TiVGe (P4/nmm, No. 129)
functional: r2SCAN+SOC
density of states within about 0.4 eV of the Fermi level: 0.567 states/eV per atom

TaNbCo3Cu (Amm2, No. 38), molybdenum at the tantalum position, 1/6 substitution
functional: HSE
remark: doubtful: the cells may differ in a second way, such as a distortion that only some of them made, so their differences needn't come from the stated change
density of states within about 0.4 eV of the Fermi level: 0.596 states/eV per atom

B2 TiRu (Pm-3m, No. 221), yttrium at the ruthenium position, 1/16 substitution
functional: MS-PBEl
density of states within about 0.4 eV of the Fermi level: 0.450 states/eV per atom

Pt4Pd4Bi (I4/mmm, No. 139), neutral hydrogen in an interstitial position, periodic cell with 27 atoms
functional: r2SCAN+SOC
density of states within about 0.4 eV of the Fermi level: 0.841 states/eV per atom